Computed values

crystal & case & method & result \\
\hline
gas-phase protolysis Ti(N(CH3)2)4 + CH3OH → Ti(N(CH3)2)3(CH3O) + HN(CH3)2 & - & ωB97X-D3(BJ) & ΔS‡(298 K, 1 bar) relative to separated reactants on the singlet surface -186.0 J/(mol K); zero-point energy correction to the activation enthalpy from separated reactants (singlet pathway) 0.2 kJ mol⁻¹ \\
gas-phase abstraction Cu(iPr-amd) + H → Cu(CH3CH(CH3)NC(CH3)NC(CH3)CH3) + H2 & iPr-amd: N,N'-diisopropylacetamidinate & ωB97X-D3(BJ) & entropy of activation at 298 K with respect to the free reactants (doublet channel, 1 bar standard state) -111.0 J/(mol K); ΔZPVE from the separated reactants to the doublet TS 0.4 kJ mol⁻¹ \\